Computed values

RPA+ on HSE06's orbitals run on orthorhombic YF3, B diffusing interstitially, q=-1, unpaired electrons: 2 (remark: In HSE06 the form with 0 unpaired electrons is 0.13 eV lower, and its own barrier is 1.29 eV; this method missed its lab check) finished: migration barrier (within the (1 0 0) plane) = 1.06 eV
RPA+ on HSE06's orbitals run on GaP, C diffusing interstitially, q=+2 finished: migration barrier (in all three dimensions) = 1.14 eV
HSE06 on a learned potential's paths run on Pd3As2S8 (space group P-3m1), Pd vacancy migration, ion charge: 2, path: the easiest finished: migration barrier = 1.49 eV
CCSD(T) embedded in RPA+ run on anatase TiO2, C diffusing interstitially, q=+4 (remark: this method missed its lab check) finished: migration barrier (in all three dimensions) = 1.36 eV
DFT-HSE06 run on 3C-SiC (space group F-43m), K diffusing interstitially, q=+1, unpaired electrons: 2 (remark: If the spin changes on the way, to 0 unpaired electrons, the barrier in r2SCAN could be as low as 1.42 eV; If the spin changes on the way, to 0 unpaired electrons, the barrier in HSE06 could be as low as 1.24 eV) finished: migration barrier (in all three dimensions) = 1.66 eV
DFT-HSE06 run on wurtzite BeO (space group P63mc), Ag diffusing interstitially, q=+1 (remark: In r2SCAN a form with the displaced host atom further from the guest, or the host further rearranged, lies up to 0.2 eV below the lowest compact form) finished: migration barrier (within the (0 0 1) plane) = 0.81 eV
r²SCAN on a learned potential's paths run on Ca2Ti7O16 (space group R-3), Ca migration by the vacancy mechanism, charge: 2, path: the easiest finished: migration barrier = 1.21 eV
RPA+ on HSE06's orbitals run on Si, F diffusing interstitially, q=-1 (remark: not checked against measurements) finished: migration barrier (in all three dimensions) = 0.65 eV
DFT-r2SCAN run on CdTe, Zr diffusing interstitially, q=+2, unpaired electrons: 2 (remark: The search reached its limit of time before it had tried every likely hop, so a lower path is likelier than usual; If the spin changes on the way, to 0 unpaired electrons, the barrier in r2SCAN could be as low as 0.86 eV) finished: migration barrier (in all three dimensions) = 1.17 eV
DFT-HSE06 run on bixbyite In2O3 (space group Ia-3), diffusion of O-site Cl via O vacancies, q=+3 finished: migration barrier (in all three dimensions) = 2.00 eV
RPA+ on r²SCAN's orbitals run on ZnSe, Cl diffusing interstitially, q=+1 (remark: this method missed its lab check) finished: migration barrier (in all three dimensions) = 0.65 eV
DFT-HSE06 run on GeO2 (space group P42/mnm), P migration by the interstitial mechanism, rutile, charge +3 finished: migration barrier (in all three dimensions) = 2.94 eV
DFT-r2SCAN run on ZnO, Cr diffusing interstitially, q=+3, unpaired electrons: 3 (remark: this method missed its lab check) finished: migration barrier (within the (0 0 1) plane) = 1.25 eV
DFT-HSE06 run on tetragonal SrTiO3, Co diffusing interstitially, q=+3, unpaired electrons: 2 (remark: If the spin changes on the way, to 4 unpaired electrons, the barrier in HSE06 could be as low as 1.76 eV; this method missed its lab check) finished: migration barrier (in all three dimensions) = 1.92 eV
DFT-HSE06 run on ZnTe (space group F-43m), Na migration by the interstitial mechanism, zinc-blende, charge +1 finished: migration barrier (in all three dimensions) = 0.90 eV
r²SCAN on a learned potential's paths run on Ca2SnO4 (space group Pbam), Ca migration by the vacancy mechanism, charge: 2, path: the easiest finished: migration barrier = 0.64 eV
RPA+ on r²SCAN's orbitals run on rutile SnO2, diffusion of O-site Cl via O vacancies, q=+1 (remark: The lowest form has the vacancy as far from the guest as the definition allows, so they may repel, and be kept together only by the definition; r2SCAN's own value at that k-point differs by 0.68 eV from that with the cell's usual sampling, so the defect's levels disperse or its state differs; this method missed its lab check) finished: migration barrier (along [0 0 1]) = 3.66 eV
DFT-r2SCAN run on HfO2 (space group Pca21), F migration by the vacancy mechanism, polar orthorhombic, on O's site, paired with a vacancy of O, charge +1 (remark: At the highest saddle the closed shell isn't the lowest electronic state; If the spin changes on the way, to 2 unpaired electrons, the barrier in r2SCAN could be as low as 2.42 eV; If the spin changes on the way, to 2 unpaired electrons, the barrier in HSE06 could be as low as 2.57 eV; In r2SCAN, in the smaller cell, this record's own spin lies at only 1.73 eV at the highest saddle of the path with 2 unpaired electrons) finished: migration barrier (along [0 0 1]) = 2.74 eV, top of the highest hop in which the guest moves = 2.65 eV, upper bound on the migration barrier (within the (0 1 0) plane) = 2.78 eV, upper bound on the migration barrier (in all three dimensions) = 3.46 eV
HSE06 on a learned potential's paths run on wurtzite-derived Zn3MoN4, Zn vacancy migration, ion charge: 2, path: the easiest finished: migration barrier = 1.25 eV
DFT-r2SCAN run on Ge, Cl diffusing interstitially, q=+1 finished: migration barrier (in all three dimensions) = 1.77 eV
DFT-r2SCAN run on β-Ga2O3 (space group C2/m), diffusion of O-site S via O vacancies, q=+2 finished: migration barrier (along [0 1 0]) = 2.04 eV, top of the highest hop in which the guest moves = 1.23 eV, upper bound on the migration barrier (within the (1 0 0) plane) = 2.84 eV, upper bound on the migration barrier (in all three dimensions) = 3.22 eV
DFT-HSE06 run on corundum Al2O3 (space group R-3c), K diffusing interstitially, q=+1 finished: migration barrier (within the (0 0 1) plane) = 2.81 eV
DFT-HSE06 run on hexagonal BN (space group P63/mmc), C diffusing interstitially, q=0, unpaired electrons: 2 finished: migration barrier (within the (0 0 1) plane) = 0.82 eV
DFT-r2SCAN run on ZnS (space group F-43m), Ca migration by the interstitial mechanism, zinc-blende, charge +2 finished: migration barrier (in all three dimensions) = 0.80 eV